First-principles data

Q: What does DFT (r2SCAN) give for tetragonal Tc<sub>2</sub>Ru<sub>12</sub>Rh<sub>2</sub>Si<sub>16</sub>H (I4mm) (NSP calculation)?
A: The density is 8.49 g/cm³, the cohesive energy is 5.89 eV/atom and the states at Fermi level is 0.189 per eV per atom.

Q: What does r2SCAN+rVV10 give for trigonal Zn<sub>2</sub>Al<sub>4</sub>Cr<sub>6</sub>Te<sub>15</sub> (P31m)?
A: The density is 5.42 g/cm³, the energy above competing phases is 21 meV/atom, the cohesive energy is 3.38 eV/atom and the states at Fermi level is 0.26 per eV per atom.

Task: estimate the r2SCAN+rVV10 result for cubic Ba<sub>2</sub>PdTiO<sub>6</sub> (Fm-3m).
Answer: density 6.87 g/cm³, energy above competing phases 27 meV/atom and cohesive energy 5.67 eV/atom

Q: What does DFT (r2SCAN) give for Sc3TiC2 (P-4m2)?
A: The density is 3.48 g/cm³, the energy above competing phases is 53 meV/atom, the cohesive energy is 5.92 eV/atom and the states at Fermi level is 0.43 per eV per atom.

Task: estimate the DFT (r2SCAN) result for hexagonal Re<sub>7</sub>CN<sub>2</sub> (P-6m2).
Answer: density 18.97 g/cm³, energy above competing phases 5 meV/atom, cohesive energy 6.98 eV/atom and states at Fermi level 0.29 per eV per atom

Task: estimate the DFT (r2SCAN) result for tetragonal lanthanum arsenate (I4<sub>1</sub>/amd).
Answer: density 5.13 g/cm³, energy above competing phases 15 meV/atom and cohesive energy 5.59 eV/atom

Q: What does r2SCAN+rVV10 give for rhombohedral SrCaNCl (R3m)?
A: The density is 3.57 g/cm³, the energy above competing phases is 17 meV/atom and the cohesive energy is 4.37 eV/atom.

Q: What does r2SCAN+rVV10 give for monoclinic SnIr<sub>2</sub>TeS<sub>2</sub> (P2<sub>1</sub>)?
A: The density is 10.36 g/cm³, the energy above competing phases is 29 meV/atom and the cohesive energy is 4.97 eV/atom.

Task: estimate the DFT (r2SCAN) result for tetragonal LaPd<sub>5</sub>In<sub>2</sub> (I4/mmm).
Answer: density 10.29 g/cm³, energy above competing phases 42 meV/atom, cohesive energy 4.34 eV/atom and states at Fermi level 0.32 per eV per atom

Q: What does r2SCAN+rVV10 give for tetragonal K<sub>2</sub>Zn<sub>21</sub>Se<sub>22</sub> (P-4m2)?
A: The density is 5.16 g/cm³, the energy above competing phases is 24 meV/atom and the cohesive energy is 3.00 eV/atom.

Task: estimate the r2SCAN+rVV10 result for tetragonal Ca<sub>2</sub>As (I4/mmm).
Answer: density 3.19 g/cm³, energy above competing phases 47 meV/atom and cohesive energy 3.63 eV/atom

Task: estimate the r2SCAN+U result for MnTiO4 (Cmmm).
Answer: density 4.68 g/cm³ and energy above competing phases 13 meV/atom

Task: estimate the DFT (r2SCAN) result for monoclinic Ge<sub>5</sub>As<sub>4</sub> (P2<sub>1</sub>/m).
Answer: density 3.00 g/cm³, energy above competing phases 17 meV/atom and cohesive energy 3.47 eV/atom

Q: What does DFT (r2SCAN) give for monoclinic Hf<sub>5</sub>Pb<sub>2</sub>B<sub>8</sub> (C2/m)?
A: The density is 11.66 g/cm³, the cohesive energy is 6.63 eV/atom and the states at Fermi level is 0.259 per eV per atom.

Q: What does DFT (r2SCAN) give for cubic Ir<sub>3</sub>Si<sub>7</sub> (Im-3m)?
A: The density is 8.70 g/cm³, the energy above competing phases is 60 meV/atom and the cohesive energy is 5.88 eV/atom.

Task: estimate the DFT (r2SCAN) result for rhombohedral Ti<sub>3</sub>Pt<sub>2</sub>Au<sub>2</sub>C<sub>2</sub> (R-3m).
Answer: density 12.74 g/cm³, cohesive energy 5.96 eV/atom and states at Fermi level 0.35 per eV per atom

Q: What does DFT (r2SCAN) give for monoclinic Li<sub>2</sub>WO<sub>4</sub>·H<sub>2</sub>O (Cc)?
A: The density is 3.77 g/cm³, the energy above competing phases is 29 meV/atom and the cohesive energy is 4.98 eV/atom.

Q: What does r2SCAN+U give for tetragonal CuGaAlO<sub>4</sub> (P4<sub>1</sub>22)?
A: The density is 5.46 g/cm³.

Experimentally, Hf0.5Ti0.5O2 (Pbcn) has a density of 7.21 g/cm³.
Q: What does DFT (r2SCAN) give for monoclinic ordered Hf<sub>0.5</sub>Ti<sub>0.5</sub>O<sub>2</sub> (P2<sub>1</sub>/c)?
A: The density is 7.09 g/cm³, the energy above competing phases is 39 meV/atom and the cohesive energy is 7.26 eV/atom.

Q: What does DFT (r2SCAN) give for tetragonal Ca<sub>5</sub>Pt<sub>3</sub> (I4/mcm)?
A: The density is 6.46 g/cm³, the energy above competing phases is 7 meV/atom, the cohesive energy is 4.30 eV/atom and the states at Fermi level is 0.40 per eV per atom.

Task: estimate the r2SCAN+rVV10 result for orthorhombic Hf<sub>2</sub>O<sub>3</sub>Te (Pca2<sub>1</sub>).
Answer: density 9.60 g/cm³, energy above competing phases 54 meV/atom and cohesive energy 7.16 eV/atom

Task: estimate the r2SCAN+U+rVV10 result for rhombohedral CoHPO<sub>3</sub> (R-3).
Answer: density 3.56 g/cm³ and energy above competing phases 41 meV/atom

Task: estimate the DFT (r2SCAN) result for rhombohedral Rh<sub>2</sub>Ir<sub>7</sub>HgSn<sub>8</sub>Bi<sub>2</sub> (R-3m).
Answer: density 12.46 g/cm³, energy above competing phases 37 meV/atom, cohesive energy 4.82 eV/atom and states at Fermi level 0.40 per eV per atom

Task: estimate the DFT (r2SCAN) result for triclinic K<sub>5</sub>Pt<sub>2</sub>Au(HSO<sub>3</sub>)<sub>2</sub>(SO<sub>3</sub>)<sub>2</sub>Cl<sub>4</sub> (P1).
Answer: density 3.65 g/cm³, energy above competing phases 91 meV/atom and cohesive energy 3.92 eV/atom